Computed values

According to DFT-PBE, the rhombohedral RuIr(112̄0) surface (#166) (6.8 Å thick film) has a surface energy of 2.92 J/m².
According to DFT-r2SCAN, the tetragonal MnAu₄(110) surface (#87) (4.6 Å thick film) (remark: doubtful: it includes the strain energy of another functional's geometry) has a surface energy of 1.09 J/m².
According to PBE+D3(BJ), the delta-H₄NBr(110) surface (14.0 Å thick film) (remark: doubtful: it includes the strain energy of another functional's geometry) has a surface energy of 0.26 J/m².
At the MACE-MPA-0 (machine-learned potential) level, the orthorhombic cobalt ditelluride(001) surface (#58) (5.9 Å thick film) shows a surface energy of 0.58 J/m².
According to DFT-PBEsol, the monoclinic Au₃CuSn₄(100) surface (#12) (5.4 Å thick film) has a surface energy of 1.00 J/m².
As measured, W (Im-3m) has a mean surface energy of 2.9 J/m². At the PET-OMAD-S (machine-learned potential) level, the (311) facet of cubic W (tungsten) (#229) (4.8 Å thick film) shows a surface energy of 3.83 J/m².
At the rSCAN level, the beta-molybdenum disilicide(0001) surface (11.0 Å thick film) (remark: doubtful: it includes the strain energy of another functional's geometry) shows a surface energy of 2.11 J/m².
According to WC, the tetragonal HfSiS(100) surface (#129) (3.5 Å thick film) (remark: doubtful: it includes the strain energy of another functional's geometry) has a surface energy of 1.28 J/m².
According to PET-OMat-S (machine-learned potential), the (001) surface of MgCuAl2 (Cmcm) (3.5 Å film) has a surface energy of 1.44 J/m².
According to EAM (force field), the (100) surface of Fe2Ni3 (C2/m) (3.6 Å film) has a surface energy of 1.76 J/m².
According to DFT-PBEsol, the tetragonal MnFeGe₄(100) surface (#97) (5.8 Å thick film) has a surface energy of 1.47 J/m².
According to DFT-r2SCAN, the orthorhombic IrCu₂Al₃(010) surface (#65) (18.8 Å thick film) (remark: doubtful: it includes the strain energy of another functional's geometry) has a surface energy of 1.36 J/m².